First-principles data

4H-SiC, Os_Si, 4H polytype, charge -1, spin 1/2, on the hexagonal site of Si, about Cs symmetry, nucleus: C with 4 Si at 1.88 to 1.90 Å, 4.77 Å from the atom with the most spin, mean of 2 alike; r2SCAN on HSE06 geometries (remark: in a test radical the isotropic part was over 25% off the all-electron value); carbon-13 contact hyperfine coupling 28.6 MHz; ¹³C anisotropic hyperfine parameter b (A∥ = a + 2b) 1.37 MHz
C [Fd-3m], S_C-Si_C pair, charge -1, spin 1/2, about Cs symmetry, nucleus: C with 4 C at 1.51 to 1.55 Å, 5.3 Å from the atom with the most spin, mean of 2 alike; PBEsol on HSE06 geometries; carbon-13 contact hyperfine coupling 21.6 MHz; ¹³C anisotropic hyperfine parameter b (A∥ = a + 2b) 0.90 MHz; N↑ − N↓ in the atom's Voronoi cell 0.011 electrons